Cu4Pd2Ti in C2/m | PET-MAD-S 1.6 (machine-learned potential) | shear modulus (Hill average): 61.49 GPa | Young's modulus (Hill average): 161.4 GPa | Poisson's ratio (Hill average): 0.313 | longitudinal speed of sound in a polycrystal: 4.926 km/s | transverse speed of sound in a polycrystal: 2.571 km/s | elastic Debye temperature: 363.0 K
GeRuSi in Pnma | r2SCAN | density: 7.571 g/cm³ | mean distance to the nearest neighbour: 2.453 Å | lattice constant a: 5.926 Å | lattice constant b: 4.288 Å | lattice constant c: 6.966 Å | mean distance from the Ge site to its 16 nearest neighbours: 3.035 Å
AgAu in Pm-3m | r2SCAN | volume: 18 Å³/atom
Mg4S2SeTe in P-4m2 | PBEsol | bulk modulus: 49 GPa
InBPSb in Pmmm | PET-OMAD-S (machine-learned potential) | lowest optical phonon at the zone centre (negative if imaginary): -137.8 cm⁻¹
PdSi2 in I4/mmm | PBEsol+DMFT | largest lasting moment of a d shell in the paramagnet: 0.006 μB | largest instantaneous moment of a d shell: 0.771 μB | mass enhancement of the quasiparticles: 1.010
CoFe2LuC in P4/mmm | SevenNet-l3i5 (machine-learned potential) (remark: doubtful: the cell is unstable against strain in DFT) | shear modulus (Hill average): 67.37 GPa | Young's modulus (Hill average): 182.8 GPa | elastic constant C11: 355.2 GPa | elastic constant C12: 126.8 GPa | elastic constant C13: 145.3 GPa | elastic constant C33: 366.6 GPa
ordered TiSe1.5Te0.5 in P-6m2, uniaxially strained by +2.4% along [0001] | r²SCAN+D3(BJ) | density of states within about 0.4 eV of the Fermi level: 0.531 states/eV per atom | energy relative to the unstrained cell: 0.934 meV/atom | uniaxial stress, positive in tension: 0.643 GPa